We ran DFT-LDA on In2PbBr6 in R3 and found that its mean electron mass is 0.37 m_e.
We ran r²SCAN on cubic antiperovskite K3OBr and found that its mean electron mass is 0.39 m_e.
We ran rVV10 on Cl2 I2 Pb1 Sn1 in P-1, no. 2 (remark: doubtful: it relaxed to a cell whose proportions differ from the given one's by over 8%) and found that its mean electron mass is 0.40 m_e.
We ran GGA-PBEsol on Ba3TiS4O in R3m and found that its mean electron mass is 0.94 m_e.
When S2 Se1 Sr2 in C2/m, no. 12 is calculated with r²SCAN, the mean electron mass is 0.36 m_e.
We ran r²SCAN on Sr3In2O6 in I4/mmm and found that its mean electron mass is 0.33 m_e.
When Al5P2Sb3 in Imm2 is calculated with GGA-PBEsol, the mean electron mass is 0.36 m_e.
We ran HSE06+D3(BJ) on Sc3Br2ClI6 in Cm and found that its mean electron mass is 2.81 m_e.
We ran GGA-PBEsol on Ba2 Hg1 O3 in R-3m, no. 166 (remark: doubtful: two programs disagree under PBEsol) and found that its mean electron mass is 0.95 m_e.
When Be1 Mg1 Se6 Zn4 in P3m1, no. 156 is calculated with LAK, the mean electron mass is 0.18 m_e.
When Br1 Cl5 Cs2 Zr1 in Cm, no. 8 is calculated with WC (remark: doubtful), the mean electron mass is 2.41 m_e.
We ran r²SCAN on CsNaZn2Sb2 in P-3m1 and found that its mean electron mass is 0.08 m_e.
We ran GGA-PBEsol on Br1 Cl4 Cs2 I1 S1 in I4mm, no. 107 and found that its mean electron mass is 0.40 m_e.
When rocksalt NaBr (uniaxially strained by +2% along [110]) is calculated with LDA+SOC, the mean electron mass is 0.30 m_e.
We ran r2SCAN+D3(BJ)-ATM on Mg2BeSe3 in Cc and found that its mean electron mass is 0.39 m_e.
When Cl2 Hf1 I4 K2 in C2/m, no. 12 is calculated with LAK (remark: doubtful), the mean electron mass is 1.22 m_e.
When Cd1 Mg2 Se3 Te1 Zn1 in Pmm2, no. 25 is calculated with GGA-PBEsol, the mean electron mass is 0.13 m_e.
We ran r2SCAN-L on In1 K2 S4 Sc1 in P-3m1, no. 164 and found that its mean electron mass is 1.04 m_e.
When Ag1 Al1 Mg2 Te4 in I-42m, no. 121 is calculated with r²SCAN, the mean electron mass is 0.17 m_e.
We ran r²SCAN on Cs1 F6 Ge1 Li1 in P312, no. 149 and found that its mean electron mass is 0.62 m_e.
When Ba3 S1 Te2 in I4/mmm, no. 139 is calculated with PBEsol+D3 (remark: doubtful), the mean electron mass is 0.38 m_e.
When Cl4 Cs2 Rb1 Tl1 in I4/mmm, no. 139 is calculated with TASK, the mean electron mass is 0.79 m_e.
When BaSrZrPdO6 in F-43m is calculated with r2SCAN+D3(BJ) (remark: doubtful), the mean electron mass is 0.38 m_e.
When Pb3HgTe4 in Pm is calculated with r²SCAN, the mean electron mass is 0.30 m_e.
We ran DFT-LDA on Co1 Cs2 H6 K1 in Fm-3m, no. 225 (remark: doubtful) and found that its mean electron mass is 1.12 m_e.
When BeCdSSe in Pmm2 is calculated with TASK, the mean electron mass is 0.26 m_e.
When Au2 Ca1 S4 Si1 in Pmn21, no. 31 is calculated with GGA-PBEsol, the mean electron mass is 0.36 m_e.
We ran GGA-PBEsol on Be2 Hg1 Mg1 Te4 in P-42m, no. 111 (remark: doubtful) and found that its mean electron mass is 0.12 m_e.
When Ag1 Cd1 Cu1 Si1 Te4 in I-4, no. 82 is calculated with r²SCAN, the mean electron mass is 0.08 m_e.
We ran HSE06+D3(BJ) on Hf2 S4 Se2 Ti1 in Cm, no. 8 (remark: doubtful) and found that its mean electron mass is 0.55 m_e.
When Ag1 Rb1 Si2 in P4/mmm, no. 123 is calculated with GGA-PBEsol, the mean electron mass is 0.54 m_e.
When C1 In1 O1 Y1 in R-3m, no. 166 is calculated with SG4, the mean electron mass is 0.22 m_e.